Calculated properties

orthorhombic perovskite strontium zirconium oxide (space group Pnma), +1.5% strain along the [010] axis, no transverse cell relaxation; rev-vdW-DF2; electron effective mass: 0.63 m_e